formula  space group  system  functional  lowest optical phonon frequency at Γ (imaginary shown as negative) [cm-1]
ordered NaInS₁.₅Se₀.₅  C2  at the lattice parameters of Ag₂In₂S₃Se  PBEsol  20.98
CeScSi  I4/mmm  -3% biaxial strain in the (001) plane  PBEsol  60.25
half-Heusler HfPtGe  F-43m  +2.4% uniaxial strain along [001]  HSE06  166.2
Au₂InSb  R-3m  [1-100] axis strained by +2.4%, remaining dimensions unchanged  HSE06  68.26